DFT results

HSE06 gives the Nb5 W3(110) surface (P4/mmm) (9.1 Å thick layer) (remark: doubtful: it includes the strain energy of another functional's geometry) a surface formation energy of 2.77 J m-2.
LDA predicts that the (110) surface of Ba3Mg2Zn (P4/mmm) (11.6 Å film) (remark: doubtful: it includes the strain energy of another functional's geometry) has a surface formation energy of 0.69 J m-2.
SevenNet-0 (machine-learned potential) gives the Cr1 F6 Na1 Rb2(110) surface (Fm-3m) (11.9 Å thick layer) a surface formation energy of 0.39 J m-2.
LDA gives the (11-20) surface of Ga3AlN4 (R3m) (6.3 Å film) (remark: doubtful: it includes the strain energy of another functional's geometry) a surface formation energy of 2.18 J m-2.
vdW-DF-C09 gives the Mn1 Pt2 Zr1(100) surface (I-4m2) (5.9 Å thick layer) (remark: doubtful: it includes the strain energy of another functional's geometry) a surface formation energy of 2.69 J m-2.
HSEsol predicts that the In2 Mg1(010) surface (Cm) (6.7 Å thick layer) (remark: doubtful: it includes the strain energy of another functional's geometry) has a surface formation energy of 0.58 J m-2.
HSE06 gives the Ir1 Rh1 Si2 Zn4(11-20) surface (P-6m2) (10.1 Å thick layer) (remark: doubtful: it includes the strain energy of another functional's geometry) a surface formation energy of 1.59 J m-2.
PET-OMat-S (machine-learned potential) gives the (101) surface of CaPb (P4/mmm) (11.2 Å film) a surface formation energy of 0.47 J m-2.
LDA gives the Ge1 Sc5 Te4(100) surface (I4/m) (13.7 Å thick layer) (remark: doubtful: it includes the strain energy of another functional's geometry) a surface formation energy of 0.98 J m-2.
r2SCAN gives the I1 O4 Rb1(001) surface (I4<sub>1</sub>/a) (12.9 Å thick layer) a surface formation energy of 0.18 J m-2.
HSEsol gives the Pd3 Pt1(11-20) surface (P-6m2) (5.5 Å thick layer) (remark: doubtful: it includes the strain energy of another functional's geometry) a surface formation energy of 1.95 J m-2.
r²SCAN+SOC predicts that the Ag4 Au5 Zn1(101) surface (P4/mmm) (11.4 Å thick layer) (remark: doubtful: it includes the strain energy of another functional's geometry) has a surface formation energy of 1.12 J m-2.
r²SCAN+rVV10 gives the Fe1 Si2 Ti2(100) surface (P4/mbm) (6.0 Å thick layer) (remark: doubtful) a surface formation energy of 2.61 J m-2.
PET-OMat-S (machine-learned potential) gives the Ga2 Pd1 Sr1 Zn1(100) surface (I-4m2) (4.4 Å thick layer) a surface formation energy of 0.72 J m-2.
r²SCAN+D3(BJ)-ATM predicts that the Mo1 Pd4(10-11) surface (R-3m) (4.7 Å thick layer) has a surface formation energy of 2.12 J m-2.
PBEsol predicts that the Pt1 S1 Si1(100) surface (Pca2<sub>1</sub>) (5.8 Å thick layer) has a surface formation energy of 0.67 J m-2.